{"formula": "clean Mo(110) surface after addition of 3.6 S/nm²", "case": "recoil ejection of Mo from the surface, outward normal kick of 8.081 eV, Mo site with 10 Mo-Mo and 1 Mo-S bonds to the surface, 1.68 Å down from the uppermost atom, 0.84 nm² surface cell at 0 K, one trajectory", "xc": "r2SCAN molecular dynamics", "rise of the Mo (at 14.41 fs) [Å]": 0.57, "rise of the Mo (at 26.91 fs) [Å]": 1.01, "rise of the Mo (at 43.68 fs) [Å]": 1.54, "rise of the Mo (at 62.7 fs) [Å]": 2.08, "rise of the Mo (at 80.9 fs) [Å]": 2.52, "rise of the Mo (at 106.01 fs) [Å]": 3.03}